Computed values

Ag₃ScCl₆ (R-3); r2SCAN shifted to the HSE06 gap; refractive index at long wavelengths: 1.93; electronic permittivity: 3.73; refractive index at 589 nm: 1.98; birefringence at long wavelengths: 0.021; birefringence at 589 nm: 0.022; Abbe number: 25
TlPF6 (R-3m); r²SCAN; electron effective mass: 0.90 electron masses
WCr₃Ni₁₂ (P4/mmm); r²SCAN; states at Fermi level with spin-orbit coupling: 0.82 per eV per atom; cohesive energy with spin-orbit coupling: 4.54 eV/atom
Y₅RhPt₂ (Pbam); r²SCAN; nearest neighbours (Y–Rh): 2.73 Å; nearest neighbours (Y–Pt): 2.98 Å
Ni₇(PO₄)₆ (P-1); HSE06; computed band gap: 0.00 eV
Ba₃ZnFe₂O₉ (P-3m1); r2SCAN+U; log moment slope with log volume: 0.85; hydrostatic bulk modulus: 126 GPa
LaAgSbF (P4/nmm); HSE06; computed least direct gap: 0.26 eV; computed band gap with spin-orbit coupling: 0.00 eV
Ca₂CoPoO₆ (P2₁/c); r2SCAN+U; sizes of spin moments (with spin-orbit coupling, Co): 2.58 μB
MgHfPd₂ (Fm-3m); r²SCAN; formation energy: -0.71 eV per atom
Rh₂SnS₃ (P-3m1); r²SCAN; colour CIELAB (L*): 74; colour CIELAB (a*): 0.00; colour CIELAB (b*): -1; colour CIELAB (C*): 1
CsAu2F7 (C2/c); r²SCAN; electron mass (at 17° from a): 1.3 m_e; electron mass (at 17° from the normal to the ab plane): 28 m_e
LaCuW2O8 (P-1); r2SCAN with spin–orbit coupling; valence spin splitting: 0.00 meV; valence spin splitting coefficient α: 0.00 eV Å; conduction spin splitting: 0.00 meV; conduction spin splitting coefficient α: 0.00 eV Å